Simulation summary

Task: estimate the DFT (PBEsol) result for monoclinic C4Hf3NZr2 (Cm, no. 8) (-1% (100) biaxial strain).
Answer: unit-cell parameter a 10.84 Å, b 3.229 Å, c 7.907 Å, D_calc 10.72 g cm⁻³, mean NN distance 2.275 Å and smallest first-neighbour distance of zirconium 2.283 Å

Q: What does rVV10 give for Ga4TeSe3 (P3m1) (+2.25% uniaxial strain along [11-20])?
A: The unit-cell parameter a is 3.939 Å, the c is 16.17 Å, the D_calc is 4.851 g cm⁻³, the mean NN distance is 2.524 Å, the smallest first-neighbour distance of tellurium is 2.658 Å and the longest Te bond length in the first coordination shell is 2.668 Å.

Q: What does PBE+U give for La3Cr5SiO14 (P3)?
A: The unit-cell parameter a is 8.115 Å and the c is 5.351 Å.

Experiment gives CoZrF6 (Fm-3m) a = 8.021 Å (ordered ReO3 type, cubic, 298 K).
Q: What does DFT (r2SCAN) give for cubic CoZrF6 (Fm-3m)?
A: The unit-cell parameter a is 8.050 Å, the D_calc is 3.364 g cm⁻³, the mean NN distance is 2.012 Å and the longest Zr bond length in the first coordination shell is 2.013 Å.